First-principles data

KNa(N3)2 (space group C2/m) / r²SCAN+rVV10 / magnetic moment 0.00 μB per atom
AcSb (space group Fm-3m) / PBE / magnetic moment 0.00 μB per atom
tetragonal CSi2Tb2W2 (space group I4/mmm) / r2SCAN (remark: 4f moments left out) / magnetic moment 0.07 μB per atom
orthorhombic Ga2S3 (space group Cmc21) / r²SCAN+rVV10 / magnetic moment 0.00 μB per atom
double perovskite Ba2NiMoO6 (space group Fm-3m) / r²SCAN+U / magnetic moment 0.00 μB per atom
hexagonal Cu2La3Si4 (space group P-62m) / r2SCAN / magnetic moment 0.10 μB per atom
orthorhombic IrPd2Zn3 (space group Cmmm) / BEEF-vdW / magnetic moment 0.00 μB per atom
rhombohedral Ni2Y2Zr (space group R-3) / r2SCAN / magnetic moment 0.00 μB per atom
orthorhombic Ge5Pr2Rh3 (space group Ibam) / r2SCAN (remark: 4f moments left out; the magnetic order is undecided) / magnetic moment 0.00 μB per atom
orthorhombic CdCl3Rb (space group Pnma) / r²SCAN+rVV10 / magnetic moment 0.00 μB per atom
CsLiY2O4 (space group R-3m) / r2SCAN / magnetic moment 0.00 μB per atom
tetragonal Cl3Na7O2 (space group I4/mmm) / r2SCAN / magnetic moment 0.00 μB per atom
tetragonal Ca2Sb (space group I4/mmm) / r²SCAN+rVV10 / magnetic moment 0.00 μB per atom
NaCl-type HRu / r²SCAN+rVV10 / magnetic moment 0.00 μB per atom
hexagonal MgPt2Si (space group P63/mmc) / r2SCAN / magnetic moment 0.00 μB per atom
Sr2Rh5B4 (space group Fmmm) / r2SCAN / magnetic moment 0.00 μB per atom
AgAlGe2O6 (space group C2/c) / r2SCAN / magnetic moment 0.00 μB per atom
cubic PaTh3 (space group Pm-3m) / PBE / magnetic moment 0.00 μB per atom
rhombohedral Ac3B2Ir7 (space group R-3m) / r2SCAN / magnetic moment 0.00 μB per atom
cubic BaFH (space group F-43m) / vdW-DF-cx / magnetic moment 0.00 μB per atom
monoclinic ClCu3I2 (space group P21/c) / r²SCAN+rVV10 / magnetic moment 0.00 μB per atom
triclinic ordered AlGe0.5Si0.5Se3 (space group P1) / r²SCAN+rVV10 / magnetic moment 0.00 μB per atom
monoclinic Cl5Cs3ISc (space group Cc) / r²SCAN+rVV10 / magnetic moment 0.00 μB per atom
ThCoGe2 (space group Cmcm) / PBEsol / magnetic moment 0.00 μB per atom
cubic Ga2In6O8Pt (space group Fm-3m) / r2SCAN / magnetic moment 0.00 μB per atom
cubic CoPS (space group P213) / r2SCAN / magnetic moment 0.00 μB per atom
monoclinic Cl6HoIn (space group C2) / r²SCAN+rVV10 (remark: 4f moments left out) / magnetic moment 0.00 μB per atom
orthorhombic Ge2RuSnTh2 (space group Imm2) / r²SCAN+rVV10 / magnetic moment 0.00 μB per atom
cubic Ba3BiO (space group Pm-3m) / r²SCAN+rVV10 / magnetic moment 0.00 μB per atom
cubic Ac4AlTe3 (space group Pm-3m) / r²SCAN+rVV10 / magnetic moment 0.00 μB per atom
rhombohedral CCl2Lu2 (space group R-3m) / optB86b-vdW / magnetic moment 0.00 μB per atom
TlAlF6 (space group R-3) / r²SCAN+rVV10 / magnetic moment 0.00 μB per atom